DFT results

PdNi2Sn4 (C2/m), (001) surface, 10.1 Å film / HSE (remark: doubtful: it includes the strain energy of another functional's geometry) / surface energy 1.0 J/m2
Ta₃Mo (C2/m), (100) slab, 4.6-Å-thick slab / HSE (remark: doubtful: it includes the strain energy of another functional's geometry) / surface energy 2.9 J/m2